DFT results

Crystal  Symmetry  Theory  Result
Ag2AlS6Ti2  No. 12  DFT-r2SCAN  E above hull 76 meV atom⁻¹; E_coh per atom 4.39 eV atom⁻¹; ρ_calc 4.08 g/cm3
CaIn2Sb2  No. 166  r²SCAN+rVV10  reflectivity at 450 nm 47 %; reflectivity at 550 nm 46 %; reflectivity at 633 nm 43 %; reflectivity at 650 nm 43 %
Bi2Pd8Sn  No. 12  DFT-r2SCAN  Drude plasma energy ħΩ_p 4.64 eV; rms Fermi velocity ⟨v_F²⟩^(1/2) 5.97 ×10⁵ m/s; figure of merit ρ_0λ 14.4 ×10⁻¹⁶ Ω m²; lowest free-carrier plasma energy 3.98 eV; maximum plasma frequency 5.30 eV; resistivity–mean free path product along the best axis 11.6 ×10⁻¹⁶ Ω m²
InPt6Zn5  No. 71  DFT-r2SCAN  ε_2^inter(3 eV) 10; ε_2^inter(5 eV) 6.5
C6H8Cl2N2Pt  No. 13  r²SCAN+rVV10  per-atom electron population of the occupied C(2p) states 2.6; mean energy of the filled carbon 2p states measured from the valence band edge -5.88 eV; per-atom electron population of the occupied Cl(3p) states 5.5; mean energy of the filled chlorine 3p states measured from the valence band edge -3.77 eV
Rb2Te4U  No. 139  r²SCAN+rVV10  average volume per atom 44.2 Å3/atom
NiTi2Zn2  No. 129  DFT-r2SCAN  Fermi-level density of states 0.54 per eV per atom
CaGa2SiN4  I-42m  DFT-r2SCAN  bulk-to-shear modulus ratio 2.11; longitudinal sound velocity v_L 7.49 km s⁻¹; transverse elastic wave velocity v_t 4.04 km s⁻¹; Debye velocity 4.50 km s⁻¹; Debye temperature θ_D 591 K; minimum phonon thermal conductivity 1.7 W m⁻¹ K⁻¹
Y8As4PS3  R-3m  DFT-r2SCAN  mean imaginary part of the interband dielectric function from 800 to 2500 nm 0.77
Ba4TiIr2O10  Cmc21  DFT-r2SCAN  VB1–VB2 splitting 0.00 eV
Cs2PaS6U2  No. 12  r²SCAN+rVV10  electron effective mass m* 0.75 m_e
GeNi3Zn2  No. 164  DFT-r2SCAN  bulk elastic modulus 173 GPa